Computed values

a-In2O3, In atom (bonded to 5 O; 3.61 Å from the defect) at an O vacancy (charge +2; the missing O was bonded to 4 In; nearest metals In at 2.3 Å, In at 2.5 Å, In at 2.5 Å, In at 2.6 Å and In at 3.1 Å) | r2SCAN (remark: not checked against measurements; a learned potential made the glass; without the cell's charged background, about 0.2 eV higher per unit of positive charge; with the core hole its sign may differ) | In 1s binding energy shift in the initial-state approximation, relative to the In mean in the pristine film 0.36 eV | defect-induced initial-state shift in the In 1s binding energy of the same atom 0.08 eV